The (11-20) surface of Ga3P2As (P3m1) (3.9 Å film) was studied in PET-OMat-S+D3(BJ) (machine-learned potential), where its E_surf equals 0.77 J/m^2. Within BLYP, PtCoCu4Ni2 (P4/mmm) (remark: doubtful: it includes the strain energy of another functional's geometry) is found to have a mixing energy relative to PtCoNi6 and PtCoCu6 in the P4/mmm structure of 37.17 meV atom⁻¹. Within SevenNet-0 (machine-learned potential), Sr on the Li site (SrLi) in lithium zinc antimonide (LiZnSb) (Pmmn, orthorhombic) (1-in-8 doping, with +0.5% equibiaxial strain parallel to (100)) is found to have a substitutional energy of -0.76 eV. Within r²SCAN, a neutral P vacancy (VP) (site 1 of 2) in Al3P2As (P3m1, trigonal) (24-atom host supercell) is found to have an average outward movement of the atoms coordinating the defect site of -0.143 Å and a maximum host-atom displacement of 0.459 Å. O on the N site (ON) (next to 2 Hf and 4 Ti) in hafnium titanium nitride (HfTi5N6) (P-1, triclinic) (1 in every 12 substituted) was studied in LDA (remark: doubtful: it includes the strain energy of another functional's geometry), where its substitutional energy equals -1.26 eV. Mo4IrPt3 (Pmm2) was studied in PET-MAD-S 1.6 (machine-learned potential), where its enthalpy of formation equals -0.34 eV/atom. Within PBEsol, the (110) surface of CoFe (Cmme) (9.1 Å film) is found to have a calculated energy gap of 0.00 eV. Experimentally, bulk CoFe (phase not stated) has a band gap of 0 eV (metallic, no gap). The (001) surface of indium tungsten oxide (In2WO6) (P42/mnm, tetragonal) (slab thickness = 19.3 Å) was studied in r²SCAN, where its E_surf equals 1.39 J/m^2.